{"formula": "TiAt2", "sg": "P-3m1", "xc": "r2SCAN+rVV10 shifted to the HSE06 gap", "index of refraction at 589 nm for light polarized perpendicular to the c-axis": 2.60, "n (E ∥ c, λ = 589 nm)": 2.27}